formula  space group  system  functional  remark  result
SrZrO3  C2/c  (001) surface, 11.1 Å film  rSCAN  -  VBM depth below vacuum 5.57 eV
Zn3Pt  #139  (100) surface plane, slab thickness = 9.5 Å  r2SCAN+SOC  -  calculated energy gap 0.00 eV
AgPd5P  #123  Cd replacing Ag, substituted fraction x = 1/4  r²SCAN  -  energy of substitution -1.14 eV
AgCuSb  P4/nmm  (100) surface, 12.5 Å film  WC  -  E_vac − EF 4.67 eV
ordered PbSbO2I0.5Cl0.5  #38  -  DFT-LDA  -  cell volume per atom 19.4 Å³ per atom
Ga3Mn2Ti  #65  -  MACE-MPA-0 (machine-learned potential)  -  wavenumber of the lowest-lying optical phonon at the Brillouin zone centre (negative if imaginary) 131.1 cm⁻¹
HfPt2  I4/mmm  (101) surface, 12.7 Å film  HSE  doubtful: it includes the strain energy of another functional's geometry  surface energy 1.99 J/m2
Tl2PdFBr3  Amm2  I substituting for Br (site 1 of 2), 1 in 12  r2SCAN+rVV10  -  a-axis length 4.052 angstrom; b-axis length 9.035 angstrom; unit-cell parameter c 10.93 angstrom; mean nearest-neighbor distance dNN of the dopant site 2.530 angstrom; change in cell volume per atom 1.699 %